Task: estimate the ωB97M-V/SMD//B3LYP-D4 result for the first intermediate in the aqueous cleavage of the Si-Si bond of SiH2(OH)-SiH2OH (a cluster model of silicon) by water (3 further explicit waters, in pure water, associative path; at this point: adduct).
Answer: bond order (Wiberg) of the Si–Si linkage to the departing fragment 0.90, central Si atomic charge (IAO) 0.89 e and intrinsic atomic orbital (IAO) charge of the departing silicon 0.73 e

Task: estimate the ωB97M-V//PBE0-D3(BJ) result for the gas-phase reaction Zr(NMe2)3(OiPr) → ZrH(NMe2)3 + Me2CO (remark: not checked against measurements).
Answer: reaction enthalpy at 298 K 215.4 kJ/mol, reaction free energy at 298 K and 1 bar 167 kJ/mol, reaction free energy at 500 K and 1 bar 130 kJ/mol and reaction free energy at 700 K and 1 bar 94 kJ/mol

Q: What does r²SCAN+rVV10 give for the etch step (*Si)2(*SiBr)SiBr + H(g) → Si-H-Si, with the radical bridging the two atoms whose bond has parted (H• breaking the Si-Si back bond) on Br-terminated Si(100)-(2×1), one Br per dimer atom (surface area of 1.18 nm² per cell) (remark: the saddle covers only a later part of the step)?
A: The interatomic Si-H distance in the activated complex (bond made by the reaction) is 1.52 angstrom, the Si-Si distance at the transition state, a bond that the reaction breaks is 2.71 angstrom and the lower bound on the imaginary frequency of the transition state is 156 1/cm.

Task: estimate the HSE06 on r²SCAN geometries result for a Ga atom (bonded to 5 O; 3.87 Å from the defect) at interstitial H (charge +1; as a hydroxyl; nearest metals Zn at 2.4 Å, Zn at 2.5 Å, Ga at 2.6 Å, Zn at 2.7 Å and In at 2.7 Å) in amorphous In-Ga-Zn oxide (In:Ga:Zn = 1:3:2) (remark: such values missed their lab check; a learned potential made the glass).
Answer: C_Q (e²qQ/h) of ⁷¹Ga -20.3 MHz

Task: estimate the transition-state theory on r²SCAN+rVV10 (no better than guessing on published processes) result for the initial uptake of bis(ethylcyclopentadienyl)ruthenium after the inhibitor acetylacetone (enol) (100 Pa; a full layer wherever it stays) on unterminated Ru(0001) vs. β-Si3N4(0001) functionalized with OH at 6.0/nm² and NH at 6.0/nm² (precursor partial pressure 10 Pa) (remark: this method missed its lab check on sticking probabilities; first steps on ideal surfaces, not a film's selectivity; the slab has a lower form; this approach missed its lab check on selectivity; uptake on Ru(0001) is rough).
Answer: log10 of the uptake rate on Ru(0001) over that on hydroxylated Si3N4 at 150 °C 19.9, log10 of the uptake rate on Ru(0001) over that on hydroxylated Si3N4 at 250 °C 14.8 and log10 of the uptake rate on Ru(0001) over that on hydroxylated Si3N4 at 350 °C 11.4

Q: What does r²SCAN+rVV10 give for a pseudomorphic Ta overlayer on Fe(100) (3-layer film)?
A: The electron work function is 4.89 eV, the min. distance, first deposited layer to substrate iron atoms is 2.67 angstrom, the Bader charge per atom in the first layer is 0.34 e, the abs(m_s) per atom in the topmost layer, Hirshfeld partitioning is 0.09 Bohr magnetons and the d-band center of the top layer relative to the Fermi level is 0.98 eV.

Task: estimate the ωB97M-V//ωB97X-D3(BJ) result for the dipolar dissociation (DD) channel e⁻ + AsH2(OH) → H⁻ + [AsH(OH)]⁺ + e⁻ (gas phase) (remark: not checked against measurements).
Answer: thermodynamic threshold energy at 0 K 10.40 eV

Task: estimate the HSE06 on r²SCAN geometries result for an O atom (bonded to 1 In and 3 Zn; 3.26 Å from the defect) at an O vacancy holding one H (charge -1; as H on metal; the missing O was bonded to 1 In, 1 Ga and 1 Zn; nearest metals In at 1.7 Å, In at 2.0 Å, In at 2.3 Å, Zn at 2.3 Å and Zn at 3.7 Å) in non-crystalline In–Ga–Zn oxide with [In]:[Ga]:[Zn] = 5:1:6 (remark: such values missed their lab check; a learned potential made the glass; the structure isn't a minimum in HSE06; metals trap two of the electrons, and in HSE06 such forms are almost never as stable as charge +1).
Answer: ¹⁷O quadrupolar coupling constant C_Q 2.32 MHz